formula & case & theory & remark & result \\
\hline
MoO(OH) on Mo/N-terminated β-Mo$_2$N(001) & - & r2SCAN+rVV10//rev-vdW-DF2 & the same calculation in rev-vdW-DF2 missed its lab check & E$_f$ [reference phases: Mo(s), H$_2$O(g), H$_2$(g)] -2.12 eV \\
substitutional F at the O site in low-density amorphous InGaZnO$_4$ (ρ = 5.24 g/cm³) & at an O site with original bond lengths of 1.84 and 1.84 Å (Ga–O) and 2.04 Å (Zn–O), E$_F$ at the CBM, relative to ½F$_2$ and ½O$_2$ & HSE06 (relaxed in HSE06) & a learned potential made the glass; not checked against measurements; one site in one model & charged-state formation energy (q = +1) -0.34 eV \\
F on O's site in amorphous In-Ga-Zn oxide (In:Ga:Zn = 5:1:6) & mean over sites, Fermi level at the conduction band minimum, against ½F2 and ½O2 & HSE06 & a learned potential made the glass; not checked against measurements; some sites trap no further electrons; some of its traps are shallow in r2SCAN, and may ionise in a larger cell & charged-state formation energy (q = -1) 0.57 eV \\
fluorine incorporated in place of oxygen in an amorphous Ga-Zn-O network (Ga-to-Zn ratio of 1 to 2) & at an O site with original bond lengths of 1.83 and 1.85 Å (Ga–O) and 1.99 Å (Zn–O), E$_F$ at the CBM, relative to ½F$_2$ and ½O$_2$ & HISS & a learned potential made the glass; not checked against measurements; one site in one model & charged-state formation energy (q = +1) 0.46 eV; charged-state formation energy (q = -1) 0.93 eV \\
chlorine incorporated in place of oxygen in an amorphous In-Ga-O network (In-to-Ga ratio of 1 to 1) & O site with Ga–O = 1.83 Å and In–O = 2.09, 2.10 Å before defect formation, E$_F$ = E$_{CBM}$, chemical potentials from ½Cl$_2$ and ½O$_2$ & HISS & a learned potential made the glass; not checked against measurements; one site in one model & charged-state formation energy (q = +1) 2.63 eV \\
Sc(CH3CH(CH2)CH3)Cp2 adsorbed on Al/Sc-terminated Al3Sc(111) & - & r2SCAN+rVV10//rev-vdW-DF2 & the same calculation in rev-vdW-DF2 missed its lab check; a pose with a barely broken bond is lower; some starts fell apart, so it may be short-lived & E$_f$ [reference phases: Sc(s), CH$_4$(g), H$_2$(g)] 12.22 eV \\
self-trapped holes (a peroxide at charge +2) in amorphous In-Ga-Zn oxide (In:Ga:Zn = 1:2:1) & on atoms within a few Å of an O site at the top of the valence band, originally bonded to Ga at 1.92 Å, Zn at 1.92 Å, Zn at 1.95 Å, In at 2.41 Å, Fermi level at the conduction band minimum, against the perfect film & r²SCAN & a learned potential made the glass; not checked against measurements, and a related check on crystals missed; a single hole may be bound too weakly; one site in one model; includes a lasting rearrangement of the glass & charged-state formation energy (q = +1) 1.28 eV \\
Mo(110) with adsorbed cyclo-C(CHC)CHCHCHCH & - & r2SCAN+rVV10//rev-vdW-DF2 & the same calculation in rev-vdW-DF2 missed its lab check & formation energy with CH$_4$(g) and H$_2$(g) as reference states 6.03 eV \\
surface monovacancy on fcc Rh(311) & larger surface supercell with 165 sites in total, non-reconstructed & GGA-PBEsol & not checked against measurements & E^f with respect to bulk 0.53 eV \\
CH3N(C)CH2CNC adsorbed on Ni(111) & - & r2SCAN+rVV10//rev-vdW-DF2 & the same calculation in rev-vdW-DF2 missed its lab check & formation energy E$_f$ with respect to gaseous CH$_4$, NH$_3$ and H$_2$ 7.75 eV \\
one extra H2O molecule (intact or dissociated into two OH groups) in amorphous In-Ga-Zn-O (In:Ga:Zn = 3:1:1) & at a site beside a void where it rests at charge 0 as two hydroxyls, with O bonded to Zn at 2.04 Å, Zn at 2.08 Å, Zn at 2.12 Å, and O bonded to Ga at 2.10 Å, In at 2.12 Å, Zn at 2.12 Å, Fermi level at the conduction band minimum, against water vapour & DD-PBE0 & a learned potential made the glass; not checked against measurements, and a related check on crystals missed; without dispersion; one site in one model & charged-state formation energy (q = 0) -0.82 eV \\
one added water molecule (whole or as two hydroxyls) in amorphous In-Zn oxide (In:Zn = 1:3) & at a site beside a void where it rests at charge 0 as two hydroxyls, with O bonded to Zn at 1.96 Å, Zn at 2.08 Å, Zn at 2.48 Å, and O bonded to Zn at 2.07 Å, In at 2.16 Å, Zn at 2.37 Å, Fermi level at the conduction band minimum, against water vapour & HSE06 (relaxed in HSE06) & a learned potential made the glass; not checked against measurements, and a related check on crystals missed; without dispersion; one site in one model & charged-state formation energy (q = 0) -0.76 eV \\